DFT results

When B on Zn's site in zinc-blende ZnSe (space group F-43m) (charge +1) is calculated with PBEsol, the radial distance R of the 4 nearest Se atoms from B is 2.13 Å and the B–Se bond-stretching force constant (4 nearest Se neighbours) is 3.9 eV/Å².